Computed values

According to r2SCAN+rVV10, Nb(110) on YTaO4(010) (M′-fergusonite structure) has an interface distance d_int of 1.59 Å.